DFT results

formula, space group, functional, result
cryolite-type Na₃CuF₆, "P2₁/c, No. 14", r2SCAN+U, theoretical density 3.43 g/cm3; energy relative to competing phases -63 meV per atom
(NH4)2HgCl4, Cmce, HSE06+D3, atomic volume 15.1 A^3/atom
CaMgGeO₄ olivine, -, DFT-r2SCAN, "lattice thermal conductivity along the a axis at 300 K from the Boltzmann transport equation with r2SCAN 5.09 W/m-K; lattice thermal cond. κ_latt ∥ b (T = 300 K, r2SCAN, Boltzmann eq.) 7.40 W/m-K; lattice contribution to the c-axis thermal conductivity at 300 K from Boltzmann transport theory at the r2SCAN level 7.97 W/m-K; phonon MFP at 50% of cumulative κ_L at 300 K from the Boltzmann transport equation with r2SCAN 44.0 nm; Tr(κ_L)/3 of the isotopically pure material at 300 K (BTE, r2SCAN functional) 6.93 W/m-K; relative weight of four-phonon processes in the scattering of heat-conducting phonons at 300 K (r2SCAN Boltzmann transport) 3.4 %"
rock-salt MgS, -, DFT-HSE06, theoretical band gap E_g 3.82 eV